{"formula": "AlMe2(OiPr) adsorbed on W(110), with half a layer of O in threefold hollows (2×1)", "case": "coverage 0.88 per nm², reacted: split into AlC4H10O (on O and W) and CH3 (on W), 1 Al-C bond opened", "xc": "r2SCAN+rVV10", "remark": "not checked against measurements; counts from the monomer, though the vapour can be largely dimers; other products may be lower", "energy change on reactive adsorption of the gas-phase molecule (negative if exothermic) [eV]": -2.86}
{"formula": "atomic N adsorbed on α-cristobalite SiO2(101) with 4.9 Si-H per nm²", "case": "coverage 0.61 per nm², reacted: NH (with H from the surface, on Si)", "xc": "ωB97M-V//r2SCAN+rVV10", "remark": "not checked against measurements; other products may be lower", "energy change on reactive adsorption of the gas-phase molecule (negative if exothermic) [eV]": -3.64}
{"formula": "B2H6 adsorbed on fluorinated bixbyite In2O3(111), with 3.4 bridging F per nm²", "case": "coverage 0.56 per nm², reacted: split into B2H5 (on O) and H (on O), 1 B-H bond opened", "xc": "RPBE-D3//r2SCAN+rVV10", "remark": "not checked against measurements; electrons probably enter the slab's conduction band, so it's sensitive to the cell and method; other products may be lower", "energy change on reactive adsorption of the gas-phase molecule (negative if exothermic) [eV]": -1.44}
{"formula": "NO/Si(100)-(2×1) with NH₂ and H on opposite ends of each dimer and every NH₂ on the same side of the row", "case": "coverage 0.85 per nm², reacted: its N on 2 Si, inserted into a surface bond, and in the surface 1 Si-Si bond opened", "xc": "rev-vdW-DF2//r2SCAN+rVV10", "remark": "not checked against measurements; other products may be lower", "energy change on reactive adsorption of the gas-phase molecule (negative if exothermic) [eV]": -1.78}
{"formula": "adsorbed SiHCl₃ on clean InP(110)", "case": "coverage 0.68 per nm², reacted: split into SiHCl2 (on P) and Cl (on In), 1 Si-Cl bond opened", "xc": "RPBE-D3//r2SCAN+rVV10", "remark": "the same calculation in r2SCAN+rVV10 missed its lab check; other products may be lower", "energy change on reactive adsorption of the gas-phase molecule (negative if exothermic) [eV]": -1.25}
{"formula": "O₂ adsorbed on β-Si₃N₄(0001) bearing 6.0 Si–H bonds and 6.0 NH groups per nm²", "case": "coverage 0.67 per nm², reacted: O2H (with H from the surface, on Si)", "xc": "rev-vdW-DF2//r2SCAN+rVV10", "remark": "not checked against measurements; other products may be lower", "energy change on reactive adsorption of the gas-phase molecule (negative if exothermic) [eV]": -2.44}
{"formula": "ZnEt2 adsorbed on GaN(0001), with three F for every four top Ga atoms", "case": "coverage 0.95 per nm², reacted: split into ZnC2H5 (on F) and C2H5 (on Ga), 1 Zn-C bond opened", "xc": "rev-vdW-DF2//r2SCAN+rVV10", "remark": "not checked against measurements; the slab has an unscreened polarization field; other products may be lower", "energy change on reactive adsorption of the gas-phase molecule (negative if exothermic) [eV]": -2.80}
{"formula": "GaEt3 adsorbed on bare rutile TiO2(110)", "case": "coverage 0.87 per nm², reacted: split into GaC4H10 (on O) and C2H5 (on O), 1 Ga-C bond opened", "xc": "RPBE-D3//r2SCAN+rVV10", "remark": "not checked against measurements; electrons probably enter the slab's conduction band, so it's sensitive to the cell and method; depends on the slab's thickness; other products may be lower", "energy change on reactive adsorption of the gas-phase molecule (negative if exothermic) [eV]": -1.79}